Calculations on Y₂SiO₅(10-1) grown on CdTe(100) with r2SCAN+rVV10 yield an ideal work of separation of 0.64 J/m2, a closest atomic contact across the interface of 2.30 Å and an interface dipole (ID) of -0.60 eV.
With r2SCAN with HSE06 band edges, we obtain for GaAs(100) with a Hf₃Rh₅ overlayer (remark: this method failed its lab check) an Ec − EF at the interface of 0.56 eV and an EF − Ev at the interface of 0.66 eV.
With r2SCAN+rVV10 with HSE06 band edges, we obtain for La₂TiO₅(001) grown on ZnTe(110) a VBO (La₂TiO₅ relative to ZnTe) of -2.11 eV and a CBO (La₂TiO₅ relative to ZnTe) of 0.95 eV.
With r2SCAN+rVV10, we obtain for WSi₂(001) grown on Ta₃AlC₂(0001) an ideal work of separation of 4.89 J/m2, a closest atomic contact across the interface of 2.42 Å and a work function of WSi₂ minus that of Ta₃AlC₂ of -0.40 eV.
Calculations on largely disordered LuMo on amorphous HfO2 with r2SCAN (remark: a learned potential made the glass) yield a Φm of the separated electrode of 3.283 eV and an unrelaxed interfacial separation energy per unit area of 4.240 J/m2.
With r2SCAN+rVV10, we obtain for TiN(100) grown on RbSmO₂(0001) a closest atomic contact across the interface of 3.39 Å and an interface dipole (ID) of 1.22 eV.
With r2SCAN, we obtain for an InP channel with an a-Ga₂O₃ dielectric (remark: a learned potential made the glass; this method failed its lab check) a density of the dielectric of 4.987 g/cc and a high-frequency dielectric constant of the insulator of 3.396.
Calculations on SiGe(110) with a HfRh overlayer with r2SCAN with HSE06 band edges (remark: this method failed its lab check) yield an Ec − EF at the interface of 0.69 eV and an EF − Ev at the interface of 0.35 eV.
Calculations on the β-(In0.125Ga0.875)2O3/β-(Al0.125Ga0.875)2O3 interface on a (001) β-(In0.125Ga0.875)2O3 substrate with a dielectric-dependent hybrid + spin-orbit coupling (remark: this method failed a lab check: barrier for holes) yield a VBO (β-(In0.125Ga0.875)2O3 relative to β-(Al0.125Ga0.875)2O3) of -0.065 eV.
Calculations on Al₄C₃(0001) grown on Ca₂Si(100) with r2SCAN+rVV10 yield an ideal work of separation of 0.73 J/m2, a closest atomic contact across the interface of 2.68 Å and an interface dipole (ID) of 0.48 eV.
Calculations on MgF₂(100) grown on CaO₂(001) with r2SCAN+rVV10 with HSE06 band edges yield a VBO (MgF₂ relative to CaO₂) of -3.42 eV and a CBO (MgF₂ relative to CaO₂) of 1.10 eV.
Calculations on crystalline ZrC/a-HfSiO₄, interfacial oxygen 4.5 nm⁻² with r2SCAN with HSE06 band edges (remark: a learned potential made the glass; doubtful) yield an EF − Ev at the interface of 4.851 eV.
Calculations on Ama2 Sr2SnS4(100) on Fm-3m LiCl(100) with r2SCAN+rVV10 with HSE06 band edges yield a VBO (Sr₂SnS₄ relative to LiCl) of 1.72 eV and a CBO (Sr₂SnS₄ relative to LiCl) of -2.58 eV.
Calculations on the copper interstitial at the interface between SiO₂ and the Si₀.₇₅Ge₀.₂₅(001) substrate (1.66×10¹⁴ cm⁻²) with r2SCAN (remark: a nearly equal site gives another shift; an idealized interface; this method failed its lab check) yield an interface segregation energy with respect to a bulk-like site in Si₀.₇₅Ge₀.₂₅ of 0.10 eV.
Calculations on H-terminated diamond(100) with a Cr overlayer with r2SCAN with HSE06 band edges (remark: this method failed its lab check) yield an Ec − EF at the interface of 4.63 eV and an EF − Ev at the interface of 0.67 eV.
Calculations on WSi₂(101) grown on Y₂O₃(110) with r2SCAN+rVV10 yield a closest atomic contact across the interface of 1.72 Å and an interface dipole (ID) of 3.06 eV.